crystal; symmetry; theory; bulk modulus B_0 [GPa]; measured
half-Heusler LuPtBi; F4̄3m, no. 216; PET-OMat-S (machine-learned potential); 95; -
WZ AlAs; -; PBE; 67; AlAs (zincblende, F-43m): bulk modulus = 77.9 GPa
TaWMo₂S₈; P3m1, no. 156; GFN1-xTB (tight binding); 58; -
IrNi₂Si₆; P3̄m1, no. 164; SevenNet-0 (machine-learned potential); 162; -